DFT results

1. isolated neutral Co–Ag atom pair, lowest electronic state found, classical scattering, repulsive part of the potential, vs. center-of-mass energy: scalar-relativistic ωB97M-V (remark: not checked against measurements) momentum-transport cross section for collisions at 100 eV 4.14 Å², momentum-transport cross section for collisions at 300 eV 2.56 Å², momentum-transport cross section for collisions at 1000 eV 1.40 Å², momentum-transport cross section for collisions at 3000 eV 0.766 Å²